| crystal | space group | method | remark | calculated electronic band gap [eV] |
|---|---|---|---|---|
| PuCl₂F₂ | No. 65 | HSE06 | - | 2.97 |
| ZnSiSb2 | I-42d | HSE06 | - | 1.18 |
| K2CaMnBr6 | R-3 | HSE06 | - | 5.20 |
| LaCuNb₂O₇Cl | No. 123 | r²SCAN+U | - | 1.55 |
| V₅W₃O₂₀ | No. 2 | HSE06 | - | 1.84 |
| AmAt₂·2H₂O | No. 15 | HSE06 | - | 1.81 |
| C₁₆H₁₀CrO₆S | No. 11 | HSE06 | - | 2.82 |
| AgMo₃O₆(PO₄)₂ | No. 11 | HSE06 | - | 2.07 |
| LaSc₂ | No. 12 | r²SCAN | - | 0.00 |
| Y₅CN₄ | No. 166 | HSE06 | - | 0.00 |
| SrAgBi | No. 62 | r²SCAN+rVV10 | - | 0.00 |
| K₃Tb(PO₄)₂ | No. 11 | HSE06 | 4f levels left out | 6.98 |
| Ba₂UVS₆ | No. 225 | HSE06 | - | 0.95 |
| Co₂AsP | No. 26 | HSE06 | - | 0.00 |
| Ca₂YbSb₂ | No. 164 | HSE06 | - | 1.04 |
| ZnTi3N2 | P63/mmc | HSE06 | - | 0.00 |
| TbCrB₄ | No. 55 | HSE06 | 4f levels left out | 0.00 |
| Sc₄Mn₂Ga₃C₃ | No. 15 | r²SCAN | - | 0.00 |
| OsOCl₄ | No. 87 | HSE06 | - | 0.00 |
| MoAt₃ | No. 193 | HSE06 | - | 2.13 |
| Ag₃CuSe₂ | No. 214 | HSE06 | - | 0.56 |
| BaTiSeS₂ | No. 123 | HSE06 | - | 0.22 |
| K2Nd2US6 | C2/m | r²SCAN+rVV10 | 4f levels left out | 0.83 |
| MnNi₁₄Ga | No. 38 | r²SCAN | - | 0.00 |